Crystal  Case  Functional  Remark  Result
Cu_Mo defect 2.4 Å beneath the Si-terminated hexagonal MoSi₂(101̄1) surface  -  rev-vdW-DF2  this method missed its lab check on pure metals  substitution energy (Cu taken from solid Cu, Mo returned to solid Mo) 2.08 eV; segregation energy (from the like site 4.6 Å deep, negative if this site is favored) -0.66 eV
Nb in place of one Si atom 3.0 Å below the Si-terminated NiSi2(111) surface  -  RPBE on rescaled rev-vdW-DF2 geometries  the same calculation in rev-vdW-DF2 missed its lab check on pure metals  substitution energy (Nb taken from solid Nb, Si returned to solid Si) 0.39 eV; segregation energy (from the like site 4.6 Å deep, negative if this site is favored) -0.21 eV
P in place of one Mo atom in the top plane of the Mo(111) surface  -  rev-vdW-DF2  this method missed its lab check on pure metals  substitution energy (P taken from gaseous PH3 minus 3/2 H2, Mo returned to solid Mo) -2.52 eV; segregation energy (from the like site 5.2 Å deep, negative if this site is favored) -2.50 eV
one nitrogen atom incorporated on the titanium sublattice of C54-type TiSi₂ at 1.0 Å below the silicon-terminated (111) face  nitrogen atom shifts off its nominal site on relaxing, crystal axes a < b < c  r2SCAN+rVV10 on rescaled rev-vdW-DF2 geometries  the same calculation in rev-vdW-DF2 missed its lab check on pure metals; the clean surface is partly reconstructed  substitution energy (N taken from gaseous NH3 minus 3/2 H2, Ti returned to solid Ti) 2.43 eV; segregation energy (from the like site 4.7 Å deep, negative if this site is favored) -2.15 eV
Nb_Si defect 2.5 Å beneath the Ni/Si-terminated (111) surface of NiSi  shortest axis b, longest axis c  r2SCAN+rVV10 on rescaled rev-vdW-DF2 geometries  the same calculation in rev-vdW-DF2 missed its lab check on pure metals; a whole plane shifted sideways, so it may depend on the slab's size  substitution energy (Nb taken from solid Nb, Si returned to solid Si) 1.19 eV; segregation energy (from the like site 4.9 Å deep, negative if this site is favored) -0.48 eV
Ti in place of one Rh atom 0.8 Å below the Si-terminated MnP-type RhSi(011) surface  axes b < a < c  RPBE on rescaled rev-vdW-DF2 geometries  the same calculation in rev-vdW-DF2 missed its lab check on pure metals  substitution energy (Ti taken from solid Ti, Rh returned to solid Rh) 1.19 eV; segregation energy (from the like site 3.3 Å deep, negative if this site is favored) 0.33 eV
O in place of one W atom 3.1 Å below the W(100) surface  O relaxes off the site  BEEF-vdW on rescaled rev-vdW-DF2 geometries  the same calculation in rev-vdW-DF2 missed its lab check on pure metals  substitution energy (O taken from gaseous H2O minus H2, W returned to solid W) 3.28 eV; segregation energy (from the like site 4.6 Å deep, negative if this site is favored) -0.40 eV
Ge in place of one Al atom in the top plane of the Al-terminated Al3Ti(110) surface  -  BEEF-vdW on rescaled rev-vdW-DF2 geometries  the same calculation in rev-vdW-DF2 missed its lab check on pure metals  substitution energy (Ge taken from solid Ge, Al returned to solid Al) -0.45 eV; segregation energy (from the like site 5.4 Å deep, negative if this site is favored) -0.49 eV
one W-for-Al substitution 4.0 Å deep in Al₃Ta(110) with Al termination  -  RPBE on rescaled rev-vdW-DF2 geometries  the same calculation in rev-vdW-DF2 missed its lab check on pure metals  substitution energy (W taken from solid W, Al returned to solid Al) 1.54 eV
substitutional Sn at the Ru site 2.2 Å below the Ru/Si-terminated (110) surface of CsCl-type RuSi  -  BEEF-vdW on rescaled rev-vdW-DF2 geometries  the same calculation in rev-vdW-DF2 missed its lab check on pure metals; metastable, as a structure with a displaced host atom lies over 1 eV lower  substitution energy (Sn taken from solid α-Sn, Ru returned to solid Ru) 3.93 eV; segregation energy (from the like site 4.2 Å deep, negative if this site is favored) -1.01 eV
Br replacing one Ni atom at a depth of 3.8 Å in Ni-terminated δ-Ni₂Si(100)  c > a > b cell setting, Br does not stay on the site when relaxed  BEEF-vdW on rescaled rev-vdW-DF2 geometries  the same calculation in rev-vdW-DF2 missed its lab check on pure metals; the clean slab may be magnetic  substitution energy (Br taken from gaseous HBr minus ½ H2, Ni returned to ferromagnetic solid Ni) 4.78 eV
Si_Ru defect 0.7 Å below the Ru(101̄0) surface  -  RPBE on rescaled rev-vdW-DF2 geometries  the same calculation in rev-vdW-DF2 missed its lab check on pure metals  substitution energy (Si taken from solid Si, Ru returned to solid Ru) -1.50 eV; segregation energy (from the like site 4.6 Å deep, negative if this site is favored) -1.15 eV
(111) face of iridium with one hafnium atom incorporated substitutionally in its first atomic layer  -  RPBE on rescaled rev-vdW-DF2 geometries  the same calculation in rev-vdW-DF2 missed its lab check on pure metals  substitution energy (Hf taken from solid Hf, Ir returned to solid Ir) -2.65 eV; segregation energy (from the like site 4.4 Å deep, negative if this site is favored) -0.30 eV
Br_Rh defect 3.7 Å below the Rh(100) surface  -  RPBE on rescaled rev-vdW-DF2 geometries  the same calculation in rev-vdW-DF2 missed its lab check on pure metals  substitution energy (Br taken from gaseous HBr minus ½ H2, Rh returned to solid Rh) 3.56 eV
Ni_Cu defect 1.8 Å below the Cu(100) surface  -  RPBE on rescaled rev-vdW-DF2 geometries  the same calculation in rev-vdW-DF2 missed its lab check on pure metals  substitution energy (Ni taken from ferromagnetic solid Ni, Cu returned to solid Cu) -0.01 eV; segregation energy (from the like site 5.4 Å deep, negative if this site is favored) -0.01 eV
S in place of one Pd atom in the top plane of the Pd(100) surface  S relaxes off the site  RPBE on rescaled rev-vdW-DF2 geometries  the same calculation in rev-vdW-DF2 missed its lab check on pure metals  substitution energy (S taken from gaseous H2S minus H2, Pd returned to solid Pd) -1.04 eV; segregation energy (from the like site 3.9 Å deep, negative if this site is favored) -1.48 eV